DFT results

[GGA-PBEsol] cubic RuCuP (ruthenium copper phosphide) [F-43m] (remark: without LO-TO splitting): top zone-centre optical mode = 368 1/cm
[PBEsol+SOC] cubic YRhCuZn intermetallic [F-43m]: near-Fermi-level density of states (DOS, window half-width ≈ 0.2 eV) = 0.571 states/eV per atom, avg. Fermi velocity vF = 5.557 10⁵ m/s
[r²SCAN+D3(BJ)] orthorhombic ordered Nb0.5Ta0.5 [Cmmm], using the NbMo cell parameters: near-Fermi-level density of states (DOS, window half-width ≈ 0.2 eV) = 1.229 states/eV per atom, avg. Fermi velocity vF = 6.004 10⁵ m/s, isotropically averaged Drude plasma energy = 9.550 eV, direction-averaged ρλ = 3.955 10⁻¹⁶ Ω m²
[HSE] CrB-type ScGa: lowest ω_opt(Γ) (< 0 if imaginary) = 101.9 1/cm
[GGA-PBEsol] orthorhombic SrIn2O4 (strontium indium oxide) [Pnma], ε_biax = +0.8% in the (001) plane: strain energy per atom = 1.255 meV atom⁻¹, avg. in-plane stress (+ = tension) = 1.889 GPa
[HSE] PbCd4Te2Se3 [Cm]: calculated minimum direct band gap = 2.197 eV
[GGA-PBEsol] hexagonal diamond Si, under +3% shear between [1-100] and [0001]: lowest ω_opt(Γ) (< 0 if imaginary) = 93.15 1/cm
[r²SCAN] orthorhombic CoB (cobalt boride) [Cmcm]: bulk modulus B = 321 GPa